Simulation summary

r2SCAN+rVV10 with HSE06 band edges run on rhombohedral InGeSe in R-3m, no. 166, vacant germanium site (Va(Ge)) finished: zero phonon line (hole capture at charge -2) = 0.47 eV, relaxation energy (hole capture at charge -2) = 0.19 eV, mean phonon energy (hole capture at charge -2) = 22 meV, lower bound on the Huang Rhys factor (hole capture at charge -2) = 8.6, classical barrier to nonradiative capture (hole capture at charge -2) = 0.10 eV, emission peak if radiative (hole capture at charge -2) = 0.28 eV